## Ga₂GeO₄F₂ (Pnma, #62)
r2SCAN with spin–orbit coupling results
hole-band spin splitting: 0.00 meV
valence-band linear Rashba/Dresselhaus spin-splitting coefficient: 0.00 eV Å
CB spin splitting: 0.00 meV
linear spin-splitting coefficient of the conduction band: 0.00 eV Å

## Mg₂Li₂TeO₆ (C2/m, #12)
r2SCAN with spin–orbit coupling results
hole-band spin splitting: 0.00 meV
valence-band linear Rashba/Dresselhaus spin-splitting coefficient: 0.00 eV Å
CB spin splitting: 0.00 meV
linear spin-splitting coefficient of the conduction band: 0.00 eV Å

## CeNbO4Cl (C2/m)
r2SCAN with spin–orbit coupling results
hole-band spin splitting: 0.00 meV
valence-band linear Rashba/Dresselhaus spin-splitting coefficient: 0.00 eV Å
CB spin splitting: 0.00 meV
linear spin-splitting coefficient of the conduction band: 0.00 eV Å

## W₂Bi₃SbO₁₂ (P1, #1)
r2SCAN with spin–orbit coupling results
hole-band spin splitting: 21 meV
CB spin splitting: 220 meV
linear spin-splitting coefficient of the conduction band: 0.70 eV Å

## Sc₇CoBr₁₂ (R3̄, #148)
r2SCAN with spin–orbit coupling results
hole-band spin splitting: 0.00 meV
valence-band linear Rashba/Dresselhaus spin-splitting coefficient: 0.00 eV Å
CB spin splitting: 0.00 meV
linear spin-splitting coefficient of the conduction band: 0.00 eV Å

## C₄H₄Mo₂N₂O₆ (Pbca, #61)
r2SCAN with spin–orbit coupling results
hole-band spin splitting: 0.00 meV
valence-band linear Rashba/Dresselhaus spin-splitting coefficient: 0.00 eV Å
CB spin splitting: 0.00 meV
linear spin-splitting coefficient of the conduction band: 0.00 eV Å

## AlSr₂GeP (P2₁/m, #11)
r2SCAN with spin–orbit coupling results
hole-band spin splitting: 0.00 meV
valence-band linear Rashba/Dresselhaus spin-splitting coefficient: 0.00 eV Å
CB spin splitting: 0.00 meV
linear spin-splitting coefficient of the conduction band: 0.00 eV Å

## C₁₂H₃₃F₁₂N₆NaO₁₂Si₂ (P1̄, #2)
r2SCAN with spin–orbit coupling results
hole-band spin splitting: 0.00 meV
valence-band linear Rashba/Dresselhaus spin-splitting coefficient: 0.00 eV Å
CB spin splitting: 0.00 meV
linear spin-splitting coefficient of the conduction band: 0.00 eV Å

## NpPb₂NaO₆ (P2₁/c, #14)
r2SCAN with spin–orbit coupling results
hole-band spin splitting: 0.00 meV
valence-band linear Rashba/Dresselhaus spin-splitting coefficient: 0.00 eV Å
CB spin splitting: 0.00 meV
linear spin-splitting coefficient of the conduction band: 0.00 eV Å

## NaSb2 (C2/m)
r2SCAN with spin–orbit coupling results
hole-band spin splitting: 0.00 meV
valence-band linear Rashba/Dresselhaus spin-splitting coefficient: 0.00 eV Å
CB spin splitting: 0.00 meV
linear spin-splitting coefficient of the conduction band: 0.00 eV Å

## ZrRa₂Se₄ (I4/mmm, #139)
r2SCAN with spin–orbit coupling results
hole-band spin splitting: 0.00 meV
valence-band linear Rashba/Dresselhaus spin-splitting coefficient: 0.00 eV Å
CB spin splitting: 0.00 meV
linear spin-splitting coefficient of the conduction band: 0.00 eV Å

## C₁₃H₁₃NO₂S (P2₁, #4)
r2SCAN with spin–orbit coupling results
hole-band spin splitting: 0.00 meV
CB spin splitting: 0.00 meV

## SnHfF₆ (P2/c, #13)
r2SCAN with spin–orbit coupling results
hole-band spin splitting: 0.00 meV
valence-band linear Rashba/Dresselhaus spin-splitting coefficient: 0.00 eV Å
CB spin splitting: 0.00 meV
linear spin-splitting coefficient of the conduction band: 0.00 eV Å

## Sr3Lu4O9 (R32)
r2SCAN with spin–orbit coupling results
hole-band spin splitting: 0.00 meV
CB spin splitting: 0.00 meV

## Al₄BaO₇ (Pnma, #62)
r2SCAN with spin–orbit coupling results
hole-band spin splitting: 0.00 meV
valence-band linear Rashba/Dresselhaus spin-splitting coefficient: 0.00 eV Å
CB spin splitting: 0.00 meV
linear spin-splitting coefficient of the conduction band: 0.00 eV Å

## ScLa₂K₃Se₆ (C2/m, #12)
r2SCAN with spin–orbit coupling results
hole-band spin splitting: 0.00 meV
valence-band linear Rashba/Dresselhaus spin-splitting coefficient: 0.00 eV Å
CB spin splitting: 0.00 meV
linear spin-splitting coefficient of the conduction band: 0.00 eV Å